Simulation summary

compound & symmetry & method & calculated VBM–CBM gap [eV] & expt. \\
\hline
In$_2$Mg$_3$Sc$_3$ & #6 & DFT (r2SCAN) & 0.0 & - \\
Ba$_8$MnNb$_7$O$_{28}$ & #8 & DFT (r2SCAN) & 1.9 & - \\
AgLu$_{12}$O$_{48}$Y$_{11}$ & #8 & HSEsol & 1.7 & - \\
Ru$_2$S$_3$Se & #4 & hybrid DFT (HSE06) & 1.5 & - \\
stannite CdCu$_2$S$_4$Sn & - & r²SCANh & 1.0 & band gap = 1.39 eV (tetragonal) \\
cubic F$_6$MgZr & - & r²SCAN0 & 10.6 & - \\
Li4Hf2Si3O12 & R-3c & evGW0 & 7.8 & - \\
HfO$_3$Sr & #148 & hybrid DFT (HSE06) & 6.2 & HfO3Sr (cubic perovskite, Pm-3m): band gap = 6.1 eV \\
Zn16MnHf15O48 & R3 & hybrid DFT (HSE06) & 3.8 & - \\
MoO$_6$Sc$_2$ & #150 & DD-RSH-CAM with spin-orbit coupling & 4.5 & - \\
rhombohedral PbNb2O6 & R3m & G0W0 with spin-orbit coupling & 4.2 & - \\
As$_8$In$_4$LuO$_{32}$Y$_3$ & #121 & B3LYP & 4.5 & - \\